formula	symmetry	system	functional	remark	result
ordered Mg0.5Zn0.5Se	I-42d, tetragonal	-	PBEsol	-	hole conductivity effective mass (directional harmonic mean) 0.350 m0; Voigt–Reuss–Hill shear modulus 20.08 GPa; E_Hill 53.79 GPa; relative energy vs. the P-4m2 polymorph -5.07 meV per atom; Poisson's ratio (Voigt–Reuss–Hill average) 0.339
magnesite (magnesium carbonate)	R-3c, rhombohedral	biaxially strained by -1.5% in the (0001) plane	PBEsol	-	hole conductivity effective mass (directional harmonic mean) 2.819 m0; strain energy per atom 4.134 meV per atom; average in-plane normal stress (+ tensile, − compressive) -4.495 GPa
BeCaSi2N4	I-4, tetragonal	-	r2SCAN+D4	-	hole conductivity effective mass (directional harmonic mean) 3.913 m0
Zn3Cd2S2Se3	Imm2, orthorhombic	-	v2-sregTM	-	hole conductivity effective mass (directional harmonic mean) 0.334 m0
MgSrO2	P3_121, trigonal	-	PBEsol	-	hole conductivity effective mass (directional harmonic mean) 3.229 m0; Voigt–Reuss–Hill shear modulus 38.94 GPa; E_Hill 102.4 GPa; C11 154.0 GPa; C12 78.91 GPa
BiHgCsF6	P312, trigonal	-	PBEsol	doubtful	hole conductivity effective mass (directional harmonic mean) 5.155 m0
Ca2SrO3	P-3m1, trigonal	-	LDA	-	hole conductivity effective mass (directional harmonic mean) 0.805 m0; Voigt–Reuss–Hill shear modulus 76.54 GPa; E_Hill 189.1 GPa; C11 214.6 GPa; C12 67.30 GPa
GaAl3Zn4As4O4	P1, triclinic	-	r²SCAN	-	hole conductivity effective mass (directional harmonic mean) 0.711 m0